Computed values

1. rhombohedral InBiTe2 (R3m): MACE-MPA-0 (machine-learned potential) lowest zone-center optical phonon frequency (negative if imaginary) 39.30 cm⁻¹
2. tetragonal ordered In0.25Ga0.75As (P-4m2): DFT-PBEsol lowest zone-center optical phonon frequency (negative if imaginary) 50.93 cm⁻¹, lattice thermal conductivity (κ_xx + κ_yy + κ_zz)/3 at 300 K 18.29 W/m·K, κ_L perpendicular to c at 300 K 19.73 W/m·K, c-axis κ_lat at 300 K 15.40 W/m·K, κ_l,avg (300 K, no isotope scattering) 18.45 W/m·K